Formula; Symmetry; System; Theory; Result
zinc-blende CdS; F-43m; Al on Cd's site; DFT-HSE06; "nearest-neighbor Al-S distance (charge state +1) 2.31 Å; off-center displacement of Al (charge state +1) 0.01 Å"
2H-molybdenum disulfide; -; substitutional Al on the Mo site; DD-RSH-CAM; "nearest-neighbor Al-S distance (charge state 0) 2.39 Å; off-center displacement of Al (charge state 0) 0.02 Å; nearest-neighbor Al-S distance (charge state -2) 2.37 Å; off-center displacement of Al (charge state -2) 0.02 Å"
1T-hafnium disulfide; P-3m1; substitutional Al on the Hf site; DD-RSH-CAM; "nearest-neighbor Al-S distance (charge state +1) 2.28 Å; off-center displacement of Al (charge state +1) 0.47 Å; nearest-neighbor Al-S distance (charge state -1) 2.45 Å; off-center displacement of Al (charge state -1) 0.00 Å"